Calculated properties

PET-OMat-S (machine-learned potential) run on NbWSnP (space group #44) finished: bulk modulus = 156 GPa
PET-OMAD-S (machine-learned potential) run on Na2InAlS4 (space group #82) finished: bulk modulus = 30 GPa
PET-OMAD-S (machine-learned potential) run on Ga6N2SbAs3 (space group #1) finished: bulk modulus = 82 GPa
PBEsol run on WRuCo2 (space group #119) finished: bulk modulus = 292 GPa
PBEsol run on La2PdPtIn2Ga4 (space group #21) finished: bulk modulus = 96 GPa
PBEsol run on Mg3BeP2N6 (space group #1) finished: bulk modulus = 172 GPa
HSE06 run on ZrRuCoGa (space group F-43m) finished: bulk modulus = 201 GPa
PET-MAD-S 1.6 (machine-learned potential) run on MgCuZn2 (space group #194) finished: bulk modulus = 77 GPa
r2SCAN run on Sr2PdCu (space group #160) finished: bulk modulus = 26 GPa
PET-OMat-S (machine-learned potential) run on Ag2CuAl (space group P2/m) finished: bulk modulus = 104 GPa
PBEsol run on SrLaAg2Sb2 (space group #164) finished: bulk modulus = 57 GPa
PET-MAD-S 1.6 (machine-learned potential) run on TiSi3C4 (space group P-4m2) finished: bulk modulus = 200 GPa
HSE06 run on MgZn3Y2Si4 (space group #69) finished: bulk modulus = 86 GPa
MACE-MPA-0 (machine-learned potential) run on Cd2La2CuAgP4 (space group Cm) finished: bulk modulus = 76 GPa
HSE06 run on Zr4GaSnC2 (space group #187) finished: bulk modulus = 140 GPa
HSE06 run on TiZrZn2 (space group Fm-3m) finished: bulk modulus = 115 GPa